{"compound": "TiTaO4", "space_group": "P2/c", "system": "(010) surface, 11.3 Å film", "method": "PBEsol+DMFT", "max. long-lived d moment (PM state) [Bohr magnetons]": 0.935, "largest instantaneous d-shell magnetic moment [Bohr magnetons]": 1.327}